At the TASK level, the ThTlTe₂Br(001) surface in P2₁/m (9.1 Å thick film) shows an ionization potential (IP) of 6.17 eV.
According to DFT-r2SCAN, the BiAlO₃(100) surface in Pnma (8.1 Å thick film) has an ionization potential (IP) of 5.76 eV.